anisotropic Eliashberg theory in PBEsol gives tetragonal LaAuSi in I41md a superconducting critical temperature Tc (anisotropic Migdal–Eliashberg) of 3.9 K. time-dependent LDA gives orthorhombic LiAlCl4 in Cmcm a main EELS peak energy (TDDFT) of 20.2 eV.